DFT results

According to HSE06, MnO3Se (100) in Pnma (t_film = 9.0 Å) (remark: not the ground state) has a net spin moment of 1.00 μB per atom.